DFT results

## Co2S [Cmcm], at 2 GPa
vdW-DF2 results
mean atomic volume: 14.8 Å^3/atom

## Ti2V2C3 [R3m], -2% biaxial strain in the (0001) plane
DFT (PBEsol) results
mean atomic volume: 10.1 Å^3/atom

## SrLi2InGe [I4mm]
BEEF-vdW results
mean atomic volume: 24.4 Å^3/atom

## La4IrSeS2 [P2/m], ε_[001] = -2.4%, uniaxial
PET-OMAD-S (machine-learned potential) results
mean atomic volume: 25.7 Å^3/atom